| compound | symmetry | theory | result |
|---|---|---|---|
| rhombohedral CdCN2 | R-3m, no. 166 | r2SCAN+rVV10 | formation energy with respect to competing phases -27 meV/atom |
| monoclinic Zn2(NO3)Cl3 | C2, no. 5 | r2SCAN+rVV10 | formation energy with respect to competing phases 27 meV/atom |
| cubic FeRh2Zn | Fm-3m, no. 225 | r2SCAN meta-GGA | formation energy with respect to competing phases -27 meV/atom; total DOS at the Fermi energy 0.37 per eV per atom |
| BaNb6O16 | Amm2 | r2SCAN meta-GGA | formation energy with respect to competing phases 23 meV/atom |